crystal; system; functional; remark; segregation energy from an interstitial site in bulk W (negative if bound) (most stable site) [eV]
B at the symmetric Σ7 [-111] tilt grain boundary on the (321) plane in bcc W; areal solute density 1/0.94 nm⁻²; DFT (PBEsol); the same calculation in r2SCAN missed its lab check; -3.49